C12H11Br2CuN3 [P21] was studied in r2SCAN+rVV10, where its magnetic moment equals 0.0 μB per atom. Within r2SCAN, Cu3Ni2Pt2 [C2/m] is found to have a magnetic moment of 0.0 μB per atom. C14H10CuN2O8 [P-1] was studied in r2SCAN+rVV10, where its magnetic moment equals 0.0 μB per atom. Within r2SCAN, Co4CrMn3 [I4/mmm] is found to have a magnetic moment of 1.6 μB per atom. Within r2SCAN+U, olivine-type cobalt(III) phosphate is found to have a magnetic moment of 0.0 μB per atom. Within r2SCAN, Co3Fe2Pt2 [C2/m] is found to have a magnetic moment of 1.8 μB per atom. Within r2SCAN+rVV10, Na2PaS6Y2 [C2/m] is found to have a magnetic moment of 0.1 μB per atom. Within r2SCAN, Y3CrC3 [Cmcm] is found to have a magnetic moment of 0.1 μB per atom. Within r2SCAN, As3Fe5La [Cmcm] is found to have a magnetic moment of 1.5 μB per atom. GeMnRb2S4 [Fddd] was studied in r2SCAN+rVV10, where its magnetic moment equals 0.0 μB per atom. Ca2LaFe2GaO8 [Pm] was studied in r2SCAN+U, where its magnetic moment equals 0.0 μB per atom. Within r2SCAN+rVV10, Ba6BrGa2I3 [C2/m] is found to have a magnetic moment of 0.0 μB per atom. Within r2SCAN, Cs2CdZn3F12 [R-3m] is found to have a magnetic moment of 0.1 μB per atom. Within r2SCAN, AgSc8 [I4/mmm] is found to have a magnetic moment of 0.2 μB per atom. Within r2SCAN+rVV10, Ag3Hg2Cl8 [C2/m] is found to have a magnetic moment of 0.0 μB per atom. O6TiWZn2 [R3] was studied in r2SCAN+U, where its magnetic moment equals 0.0 μB per atom.